With G0W0 for the filled bands (from r2SCAN, with r2SCAN's spin-orbit coupling), we obtain for B20 GeRu a width of the top group of valence bands by G0W0 of 6.68 eV.